With r2SCAN+rVV10, we obtain for the reaction [C2H5O]* + Mo(PhEt)2 → [C2H5O]Mo(PhEt)* + PhEt (Mo(PhEt)2 = bis(ethylbenzene)molybdenum) at a full inhibitor layer of ethanol (bound by EtOH → C2H5O* + ½ H2; 5.9 per nm²), less one molecule per cell, on bare Mo(110) (1.54 nm² cell) (remark: not checked against measurements; a structure isn't fully relaxed; the reference layer relaxed to a lower form; the separated products may be too high) a reaction energy (from the separated reactants to the separated products) of 0.01 eV.

Calculations on MoF6 + HCOOH → Mo(HCOO)F5 + HF (gas-phase protonolysis) with transition-state theory with Eckart tunneling on PBE0-D3(BJ)//ωB97X-D3(BJ) (ωB97X-V for some structures) (remark: the same calculation in ωB97M-V missed its lab check on rates) yield a log10 of the rate constant in cm³ molecule⁻¹ s⁻¹ (100 °C, high-pressure limit) of -20.4, a log10 of the rate constant in cm³ molecule⁻¹ s⁻¹ (200 °C, high-pressure limit) of -19.0, a log10 of the rate constant in cm³ molecule⁻¹ s⁻¹ (300 °C, high-pressure limit) of -18.1 and a log10 of the rate constant in cm³ molecule⁻¹ s⁻¹ (400 °C, high-pressure limit) of -17.4.

With LAK ΔSCF on r2SCAN geometries, we obtain for an O atom (neighbours Ga at 1.84 Å (which has 4 O), Zn at 1.85 Å (3 O), Zn at 1.90 Å (3 O); 2.82 Å from the defect) at an O vacancy (charge 0; the missing O was bonded to 1 In and 3 Zn; nearest metals Zn at 1.8 Å, In at 1.9 Å, Zn at 2.3 Å and Zn at 2.7 Å) in InGaZnO4 (amorphous, low density, 5.24 g/cm³) (remark: not checked against measurements; a learned potential made the glass) a core-level O 1s binding-energy shift (relative to its element's mean in the defect-free film) of 0.36 eV.

With HSE06, we obtain for Pca2₁ Hf0.5Zr0.5O2 with 12.5% Ga on cation sites, compensated by vacancies on 3.12% of O sites (fully relaxed, single Hf14Zr14Ga4O62 SQS) (remark: not checked against measurements; the polar phase is strongly distorted) a calculated band gap (counting any defect levels) of 5.5 eV.

Calculations on an In atom (bonded to 5 O; 2.84 Å from the defect) at an O vacancy holding one H (charge +1; as H on metal; the missing O was bonded to 1 In and 2 Zn; nearest metals Zn at 1.8 Å, Zn at 1.9 Å, In at 2.8 Å, Zn at 2.8 Å and Zn at 3.3 Å) in a-In–Ga–Zn–O with cation ratio In:Ga:Zn = 1:1:2 with r²SCAN (remark: such values missed their lab check, which had only other elements; a learned potential made the glass) yield a quadrupole coupling C_Q of ¹¹⁵In of -455 MHz and a field-gradient asymmetry η of 0.56.

With r²SCAN, we obtain for the Σ17 (530)[001] symmetric tilt grain boundary in diamond-cubic C (remark: from thin grains and few k-points, so it can be tenths of an eV off) a calculated band gap of 3.85 eV.

With r2SCAN+rVV10, we obtain for 4-layer WS2 with AbA BcB CaC AbA stacking (stacking order: bottom → top, anions: uppercase, doping: symmetric dual gate, carrier temperature: 300 K, geometry: fixed) (remark: not checked against measurements) a share of the carriers on layer 3 from the bottom with 1×10¹³ electrons per cm² of 0.21, a share of the carriers on layer 4 from the bottom with 1×10¹³ electrons per cm² of 0.10, a share of the carriers on layer 1 from the bottom with 3×10¹³ electrons per cm² of 0.39, a share of the carriers on layer 2 from the bottom with 3×10¹³ electrons per cm² of 0.20, a share of the carriers on layer 3 from the bottom with 3×10¹³ electrons per cm² of 0.17 and a share of the carriers on layer 4 from the bottom with 3×10¹³ electrons per cm² of 0.25.

With r2SCAN + defect scattering theory, we obtain for Co on the Si site in tetragonal molybdenum silicide (MoSi2) (space group I4/mmm, no. 139) (remark: not checked against measurements; only the initial slope, as a whole at.% may add far less; may not be converged with the cell's size) a residual resistivity in the dilute limit (averaged over directions) of 64.2 μΩ cm per at.%, a residual resistivity in the dilute limit (along a) of 64.2 μΩ cm per at.% and a residual resistivity in the dilute limit (along c) of 64.2 μΩ cm per at.%.

With HSE06, we obtain for a substitutional Mn atom in c-Si (overall spin moment 3 μB when the defect charge is 0, 4 μB when it is -1) (remark: may be a broken-symmetry spin state) a mass-weighted displacement ΔQ between the charge states (0/-1) of 1.54 amu^½ Å and a largest displacement of an atom between the charge states (0/-1) of 0.09 Å.

Calculations on the reaction Ni(cyclo[C(CHCH3)CHCHCHCH])(EtCp)* → Ni(EtCp)* + cyclo[C(CHCH3)CHCHCHCH]* on Si-terminated NiSi2(111) with rev-vdW-DF2 yield a Ni-C distance in the transition state (breaking bond) of 2.29 Å, a magnitude of the transition state's imaginary frequency (rigid slab) of 82 cm-1, a net Bader charge on the adsorbate in the transition state of -1.03 e and a zero-point correction to the forward barrier of -0.01 eV.

With PBE0-D3(BJ), we obtain for the gas-phase reaction SeCl(hmds) → SeCl + hmds (hmds: bis(trimethylsilyl)amido) a Se-N distance to the leaving ligand in the reactant of 1.803 Å, a total Wiberg-Mayer bond order to the leaving ligand of 1.07, a relaxed force constant of the bond that breaks of 360 N/m, a Bader charge on the leaving ligand in the reactant of -0.27 e and an electronic dissociation energy to unrelaxed fragments of 311 kJ/mol.

Calculations on the reaction O-H* + SiMe3(NMe2) → O-SiMe3* + HNMe2 (SiMe3(NMe2) = (dimethylamino)trimethylsilane) on monoclinic ZrO2(-111), hydroxylated (4.5 bridging OH per nm²) (surface cell area 1.33 nm²) with r2SCAN+rVV10 (remark: not checked against measurements) yield a reaction energy (from the separated reactants to the adsorbed products) of -1.48 eV, a reaction energy (from the separated reactants to the separated products) of -1.01 eV and a desorption energy of the gaseous product of 0.47 eV.

Calculations on wurtzite AlN with Y on 8.33% of the cation sites ((0001) film at +2% biaxial strain, one quasi-random Al44Y4N48 cell, single domain) with LDA (remark: not checked against measurements) yield an elastic constant C11 of 323 GPa, an elastic constant C12 of 122 GPa, an elastic constant C13 of 116 GPa, an elastic constant C33 of 267 GPa and an elastic constant C44 of 113 GPa.

Calculations on ZrO2:Ce (6.25 cat%) in the monoclinic P21/c phase (+3% biaxial strain relative to the polar phase's (001) plane, lowest-energy orientation for this phase, one Zr30Ce2O64 SQS cell) with r2SCAN+rVV10 yield a density of 5.795 g/cm³ and an effective polar phonon frequency of 333 cm-1.

Calculations on the aqueous conversion of [Cu(C3H3NS)(H2O)3]⁺ (distorted tetrahedral, singlet, ligand bound by 1 ring N) to [Cu(C3H3NS)(H2O)]⁺ (linear, singlet, ligand bound by 1 ring N) (balanced by liquid water; ligand, in any protonation state: thiazole) with LC-ωPBE-D3(BJ)/SMD//B3LYP-D4 with no outer waters (remark: not checked against measurements) yield a standard Gibbs energy change at 25 °C of -17.6 kJ/mol.

With scalar-relativistic r2SCAN, we obtain for the vanadium–osmium neutral-atom pair in isolation (spin-polarized (unrestricted), lowest state found) an expectation value of S² (1.3 Å apart) of 0.75, an expectation value of S² (1.4 Å apart) of 0.76, an expectation value of S² (1.5 Å apart) of 0.77, an expectation value of S² (1.6 Å apart) of 0.78 and an expectation value of S² (1.8 Å apart) of 1.06.